{"compound": "CH2NC(CH3)NC adsorbed on the Ru(0001) surface", "method": "rev-vdW-DF2", "net QTAIM charge on the adsorbate [e]": -0.81, "ΔΦ_ads at an area of 1.02 nm² per adsorbate [eV]": -0.62, "highest unscaled harmonic adsorbate frequency ω_max [cm^-1]": 3065}